DFT results

clean silicon (001) 2×1 surface under an equibiaxial in-plane strain of +3.0%, reaction AsH3(g) → AsH2* + H* (dissociative adsorption) at the two atoms of one dimer (bare Si and bare Si), 2.51 nm² supercell
functional: transition-state theory on rev-vdW-DF2//r²SCAN+rVV10
remark: r2SCAN+rVV10 missed its lab check on barriers
log10 of the rate of crossing the barrier in s⁻¹ (from the gas at 1 Torr, per free site, 400 °C): 4.6
log10 of the rate of crossing the barrier in s⁻¹ (from the gas at 1 Torr, per free site, 600 °C): 4.1
log10 of the rate of crossing the barrier in s⁻¹ (from the gas at 1 Torr, per free site, 800 °C): 3.9
log10 of the rate of crossing the barrier in s⁻¹ (from the gas at 1 Torr, per free site, 1000 °C): 3.8
log10 of the rate constant of crossing the barrier in s⁻¹ (from the adsorbed state, 400 °C): 9.4
log10 of the rate constant of crossing the barrier in s⁻¹ (from the adsorbed state, 600 °C): 10.1

α-cristobalite SiO2(101) with 4.9 single silanols per nm², reaction O-SiMe2(NMe2)* + H2O2 → O-SiMe(NMe2)(OMe)* + H2O (oxidant's insertion; following O-H* + SiMe2(NMe2)2 → O-SiMe2(NMe2)* + HNMe2; the grafted Si is bonded to one O of the surface), 1.63 nm² cell
functional: transition-state theory on rev-vdW-DF2//r²SCAN+rVV10
remark: not checked against measurements; a structure isn't fully relaxed
log10 of the rate of crossing the barrier in s⁻¹ (from the gas at 1 Torr, per free site, 100 °C): -13.0
log10 of the rate of crossing the barrier in s⁻¹ (from the gas at 1 Torr, per free site, 200 °C): -9.9
log10 of the rate of crossing the barrier in s⁻¹ (from the gas at 1 Torr, per free site, 300 °C): -7.9
log10 of the rate of crossing the barrier in s⁻¹ (from the gas at 1 Torr, per free site, 400 °C): -6.4
log10 of the rate constant of crossing the barrier in s⁻¹ (from the adsorbed state, 100 °C): -9.4
log10 of the rate constant of crossing the barrier in s⁻¹ (from the adsorbed state, 200 °C): -4.7